First-principles data

Y2RhPtAl4 in Amm2 / r2SCAN meta-GGA / ε_2 at 3 eV excluding the intraband (Drude) term: 11 / ε_2 at 5 eV excluding the intraband (Drude) term: 8.5
Rh4Zn2GaSn in P4/mmm / r2SCAN meta-GGA / ε_2 at 0.5 eV excluding the intraband (Drude) term: 13 / ε_2 at 0.75 eV excluding the intraband (Drude) term: 15 / ε_2 at 1 eV excluding the intraband (Drude) term: 20 / ε_2 at 1.25 eV excluding the intraband (Drude) term: 22 / ε_2 at 1.5 eV excluding the intraband (Drude) term: 20 / ε_2 at 2 eV excluding the intraband (Drude) term: 19
Cu3AsS4 in P-43m / r2SCAN meta-GGA / ε_2 at 3 eV excluding the intraband (Drude) term: 6.7 / ε_2 at 5 eV excluding the intraband (Drude) term: 6.4
Ca4AuZn3 in Pmm2 / r2SCAN meta-GGA / ε_2 at 0.5 eV excluding the intraband (Drude) term: 67 / ε_2 at 0.75 eV excluding the intraband (Drude) term: 40 / ε_2 at 1 eV excluding the intraband (Drude) term: 22 / ε_2 at 1.25 eV excluding the intraband (Drude) term: 18 / ε_2 at 1.5 eV excluding the intraband (Drude) term: 14 / ε_2 at 2 eV excluding the intraband (Drude) term: 6.5
Pd5Cu2Au in I4/mmm / r2SCAN meta-GGA / ε_2 at 0.5 eV excluding the intraband (Drude) term: 58 / ε_2 at 0.75 eV excluding the intraband (Drude) term: 37 / ε_2 at 1 eV excluding the intraband (Drude) term: 31 / ε_2 at 1.25 eV excluding the intraband (Drude) term: 26 / ε_2 at 1.5 eV excluding the intraband (Drude) term: 24 / ε_2 at 2 eV excluding the intraband (Drude) term: 17
Y2PdCu in P21/m / r2SCAN meta-GGA / ε_2 at 0.5 eV excluding the intraband (Drude) term: 51 / ε_2 at 0.75 eV excluding the intraband (Drude) term: 54 / ε_2 at 1 eV excluding the intraband (Drude) term: 35 / ε_2 at 1.25 eV excluding the intraband (Drude) term: 26 / ε_2 at 1.5 eV excluding the intraband (Drude) term: 20 / ε_2 at 2 eV excluding the intraband (Drude) term: 12
CaLa2InC in P4/mmm / r2SCAN meta-GGA / ε_2 at 0.5 eV excluding the intraband (Drude) term: 37 / ε_2 at 0.75 eV excluding the intraband (Drude) term: 17 / ε_2 at 1 eV excluding the intraband (Drude) term: 13 / ε_2 at 1.25 eV excluding the intraband (Drude) term: 13 / ε_2 at 1.5 eV excluding the intraband (Drude) term: 12 / ε_2 at 2 eV excluding the intraband (Drude) term: 14
Hf4SnC2Bi in P-6m2 / r2SCAN meta-GGA / ε_2 at 0.5 eV excluding the intraband (Drude) term: 40 / ε_2 at 0.75 eV excluding the intraband (Drude) term: 37 / ε_2 at 1 eV excluding the intraband (Drude) term: 32 / ε_2 at 1.25 eV excluding the intraband (Drude) term: 24 / ε_2 at 1.5 eV excluding the intraband (Drude) term: 16 / ε_2 at 2 eV excluding the intraband (Drude) term: 14
Sc3Pd12Al in P4/mmm / r2SCAN meta-GGA / ε_2 at 0.5 eV excluding the intraband (Drude) term: 67 / ε_2 at 0.75 eV excluding the intraband (Drude) term: 22 / ε_2 at 1 eV excluding the intraband (Drude) term: 13 / ε_2 at 1.25 eV excluding the intraband (Drude) term: 12 / ε_2 at 1.5 eV excluding the intraband (Drude) term: 16 / ε_2 at 2 eV excluding the intraband (Drude) term: 27
BaNi5Si2 in Immm / r2SCAN meta-GGA / ε_2 at 3 eV excluding the intraband (Drude) term: 11 / ε_2 at 5 eV excluding the intraband (Drude) term: 4.8
Hf4MnCu in P4/mmm / r2SCAN meta-GGA / ε_2 at 0.5 eV excluding the intraband (Drude) term: 75 / ε_2 at 0.75 eV excluding the intraband (Drude) term: 52 / ε_2 at 1 eV excluding the intraband (Drude) term: 40 / ε_2 at 1.25 eV excluding the intraband (Drude) term: 31 / ε_2 at 1.5 eV excluding the intraband (Drude) term: 25 / ε_2 at 2 eV excluding the intraband (Drude) term: 19
Mg4Ir7Sb6 in Im-3m / r2SCAN meta-GGA / ε_2 at 0.5 eV excluding the intraband (Drude) term: 23 / ε_2 at 0.75 eV excluding the intraband (Drude) term: 17 / ε_2 at 1 eV excluding the intraband (Drude) term: 23 / ε_2 at 1.25 eV excluding the intraband (Drude) term: 14 / ε_2 at 1.5 eV excluding the intraband (Drude) term: 16 / ε_2 at 2 eV excluding the intraband (Drude) term: 21
TaRu5 in Cmmm / r2SCAN meta-GGA / ε_2 at 0.5 eV excluding the intraband (Drude) term: 127 / ε_2 at 0.75 eV excluding the intraband (Drude) term: 99 / ε_2 at 1 eV excluding the intraband (Drude) term: 71 / ε_2 at 1.25 eV excluding the intraband (Drude) term: 50 / ε_2 at 1.5 eV excluding the intraband (Drude) term: 47 / ε_2 at 2 eV excluding the intraband (Drude) term: 39
In5Bi in R32 / r2SCAN meta-GGA / ε_2 at 3 eV excluding the intraband (Drude) term: 6.5 / ε_2 at 5 eV excluding the intraband (Drude) term: 1.6
V2Ni4Pt3 in C2/m / r2SCAN meta-GGA / ε_2 at 0.5 eV excluding the intraband (Drude) term: 92 / ε_2 at 0.75 eV excluding the intraband (Drude) term: 59 / ε_2 at 1 eV excluding the intraband (Drude) term: 55 / ε_2 at 1.25 eV excluding the intraband (Drude) term: 61 / ε_2 at 1.5 eV excluding the intraband (Drude) term: 67 / ε_2 at 2 eV excluding the intraband (Drude) term: 46
HfRhAl in Pnma / r2SCAN meta-GGA / ε_2 at 3 eV excluding the intraband (Drude) term: 17 / ε_2 at 5 eV excluding the intraband (Drude) term: 9.2
Sc3Ga2Al4 in C2/m / r2SCAN meta-GGA / ε_2 at 3 eV excluding the intraband (Drude) term: 19 / ε_2 at 5 eV excluding the intraband (Drude) term: 9.0
Mo3IrB3 in Cmcm / r2SCAN meta-GGA / ε_2 at 3 eV excluding the intraband (Drude) term: 18 / ε_2 at 5 eV excluding the intraband (Drude) term: 12
CoAl6Si2 in P-62m / r2SCAN meta-GGA / ε_2 at 3 eV excluding the intraband (Drude) term: 39 / ε_2 at 5 eV excluding the intraband (Drude) term: 6.3
ZrIn3 in I4/mmm / r2SCAN meta-GGA / ε_2 at 3 eV excluding the intraband (Drude) term: 27 / ε_2 at 5 eV excluding the intraband (Drude) term: 9.3
CuTe in C2/m / r2SCAN meta-GGA / ε_2 at 3 eV excluding the intraband (Drude) term: 2.0 / ε_2 at 5 eV excluding the intraband (Drude) term: 12
WMnRu2 in Fm-3m / r2SCAN meta-GGA / ε_2 at 3 eV excluding the intraband (Drude) term: 36 / ε_2 at 5 eV excluding the intraband (Drude) term: 14
Ag2ZnGa in P4/mmm / r2SCAN meta-GGA / ε_2 at 0.5 eV excluding the intraband (Drude) term: 36 / ε_2 at 0.75 eV excluding the intraband (Drude) term: 43 / ε_2 at 1 eV excluding the intraband (Drude) term: 37 / ε_2 at 1.25 eV excluding the intraband (Drude) term: 35 / ε_2 at 1.5 eV excluding the intraband (Drude) term: 28 / ε_2 at 2 eV excluding the intraband (Drude) term: 20
BaMg3Au in P21/m / r2SCAN meta-GGA / ε_2 at 3 eV excluding the intraband (Drude) term: 5.6 / ε_2 at 5 eV excluding the intraband (Drude) term: 2.5